Calculated properties

Hf$_3$Rh$_6$Zn$_2$Ga (space group Immm) | r2SCAN+rVV10 | electronic DOS in a window of about ±0.4 eV centered on the Fermi energy 0.436 states/eV per atom
Ni5AuSn6 (space group R-3), -0.75% biaxial strain in the (0001) plane | OFR2 | electronic DOS in a window of about ±0.4 eV centered on the Fermi energy 0.480 states/eV per atom
Ga4Al2N3As3 (space group P-4m2) | r2SCAN | electronic DOS in a window of about ±0.4 eV centered on the Fermi energy 0.119 states/eV per atom
LaInGaAl$_2$ (space group Cmcm) | PBEsol | electronic DOS in a window of about ±0.4 eV centered on the Fermi energy 0.469 states/eV per atom | maximum phonon frequency at Γ (simulation cell) 291.4 1/cm | energy relative to the composition-weighted average of LaGa$_2$Al$_2$ and LaIn$_2$Al$_2$ in their I4/mmm forms 6.092 meV per atom
Zr$_3$C$_2$P (space group P6$_3$/mmc) | PBEsol | electronic DOS in a window of about ±0.4 eV centered on the Fermi energy 0.298 states/eV per atom | VRH shear modulus G 132.7 GPa | polycrystalline Young's modulus (Hill) 326.0 GPa | c$_{11}$ 342.3 GPa | c$_{12}$ 113.8 GPa | c$_{13}$ 128.9 GPa
In$_2$AlGa$_3$P$_4$Sb$_2$ (space group Cm) | rSCAN | electronic DOS in a window of about ±0.4 eV centered on the Fermi energy 0.046 states/eV per atom
Al$_2$Ge$_2$Se$_3$S (space group Fmm2) | r2SCAN | electronic DOS in a window of about ±0.4 eV centered on the Fermi energy 0.195 states/eV per atom | maximum phonon frequency at Γ (simulation cell) 464.4 1/cm
AlCo2Ni (space group P4/mmm) | AM05+SOC | electronic DOS in a window of about ±0.4 eV centered on the Fermi energy 1.209 states/eV per atom | maximum site-projected spin moment 1.291 Bohr magnetons | maximum on-site orbital magnetic moment (absolute value) 0.074 Bohr magnetons
Sn7Ge4Si (space group P3m1), +2.4% biaxial strain in the (0001) plane | v2-sregTM | electronic DOS in a window of about ±0.4 eV centered on the Fermi energy 0.113 states/eV per atom
LiCu$_2$BiS$_4$ (space group I$\bar{4}$2m) | PBEsol | electronic DOS in a window of about ±0.4 eV centered on the Fermi energy 0.535 states/eV per atom | VRH shear modulus G 14.90 GPa | polycrystalline Young's modulus (Hill) 41.01 GPa | c$_{11}$ 66.95 GPa | c$_{12}$ 46.03 GPa | c$_{13}$ 49.35 GPa
ZrPtNiZn (space group Imm2) | HSE06 | electronic DOS in a window of about ±0.4 eV centered on the Fermi energy 0.503 states/eV per atom
Ca$_2$NiSbO$_6$ (space group Fm$\bar{3}$m) | HSE12 | electronic DOS in a window of about ±0.4 eV centered on the Fermi energy 0.114 states/eV per atom | maximum phonon frequency at Γ (simulation cell) 799.4 1/cm